Computed values

| crystal | symmetry | system | method | valence band maximum below the vacuum level [eV] |
|---|---|---|---|---|
| AsBaF | C2/m | (010)-oriented surface, thickness t = 8.9 Å | r2SCAN | 2.49 |